With rev-vdW-DF2, we obtain for CH3C(CH)CHC(CH2)CH3 adsorbed on the Ru(0001) surface (remark: this method missed its lab check) an E_f (vs. CH4(g), H2(g)) of 4.12 eV.
With ωB97M-V//ωB97X-D3(BJ), we obtain for the removal of PH3 from gaseous InCl(PH3) to leave InCl (remark: not checked against measurements) an energy required to break the bond at T = 0 K of 0.17 eV.
With r2SCAN + harmonic transition-state theory, we obtain for vacant O site near the boundary between non-crystalline Al2O3 and non-crystalline InGa3Zn2O8 (0.3 Å into the amorphous InGa3Zn2O8 from interface 1, total charge 0, reaction: the O vacancy + H2 → 2 H on its cations) (remark: one path at one site in one model; only H's modes are counted; no tunnelling; not checked against measurements) a H/D KIE for the forward step at 125 °C of 3.3 and a H/D KIE for the forward step at 400 °C of 2.5.
Calculations on the gas-phase dissociative electron attachment e⁻ + Sb(OMe)3 → Sb(OMe)2 + OCH3⁻ with CCSD(T)//ωB97X-D3(BJ) (remark: not checked against measurements) yield a 0 K thermochemical threshold energy of 1.82 eV.
With PBEsol, we obtain for LuNi2Al3 (P6/mmm) (r2SCAN structure) a vF (Fermi-surface average) of 5.63 ×10⁵ m/s.
Calculations on TiO2 with a rutile-type crystal structure ((100) film strained 50% of the way to the lattice of SnO2, space group Pnn2) with PBEsol (remark: not checked against measurements) yield a lowest non-acoustic phonon frequency at the gamma point (24-atom cell, LO-TO splitting omitted) of 72 1/cm and a max. optical phonon freq. at Γ (24-atom cell, no NAC) of 811 1/cm.
With r2SCAN+rVV10 on r2SCAN geometries, we obtain for Mo interstitial in a-In2O3 (charge 0, mean over cells' lowest sites) (remark: not checked against measurements; a learned potential made the glass; charge or spin leaves the guest in some cells) a heat of solution relative to bulk Mo of -0.35 eV and a solution energy (atomic Mo reference) of -6.33 eV.
With HSE06, we obtain for an Os-for-Si substitution (Os_{Si}) in beta-silicon nitride (net spin 1 μB at charge -5 and 0 μB at charge -6) (remark: an unsure charge correction; such barriers missed their lab check, and real ones can be far lower) an electron capture barrier Eb (classical, CCD, initial charge state q = -5) of 0.03 eV and an activation barrier for capture of an electron at charge -5, Marcus model of 0.03 eV.
Calculations on one impact of a neutral 25 eV Ar atom on (100) surface of silicon, initially bare with p(2×2) buckled dimers, after addition of 10.2 chlorine atoms per square nanometer (incident along the normal, aimed at a point 0.1 Å from the middle of the widest gap between the top atoms, on a line that passes 0.29 Å from Cl 1.1 Å below the top and 0.60 Å from Si 3.0 Å below the top, slab at 0 K, depths below the host's highest atom, negative above it) with r2SCAN molecular dynamics (remark: one trajectory, not a mean) yield a slab kinetic energy at 1.2 fs of 0.00 eV, a slab kinetic energy at 7.1 fs of 0.00 eV, a slab kinetic energy at 13.1 fs of 0.02 eV, a slab kinetic energy at 19.4 fs of 0.71 eV, a slab kinetic energy at 24.2 fs of 4.87 eV and a slab kinetic energy at 34.3 fs of 17.77 eV.
With r2SCAN-D4//ωB97X-D3(BJ), we obtain for gaseous Rh(EtCp)(CO) a singlet–triplet energy difference (triplet minus singlet) of 2.0 kJ mol⁻¹.
With DD-r2SCAN, we obtain for the F–C complex (F_{i}–C_{O}) in alpha-quartz silicon dioxide (in its lowest form at each charge) (remark: not checked against measurements) a lowest diagonal component of the elastic dipole tensor in its principal axes, for charge state -1 and a Fermi level at the valence band edge (positive if it swells the crystal) of 0.6 eV, an intermediate principal value of the force dipole tensor (elastic dipole, positive for dilation of the crystal) in the -1 charge state, EF at the valence band top of 2.8 eV and a largest principal value of the elastic dipole tensor in charge state -1 with the Fermi level at the VBM (positive for lattice expansion) of 9.6 eV.
With rev-vdW-DF2, we obtain for CNH2 adsorbed on the W(110) surface (remark: this method missed its lab check) an E_form (ref. CH4(g), NH3(g), H2(g)) of 0.21 eV.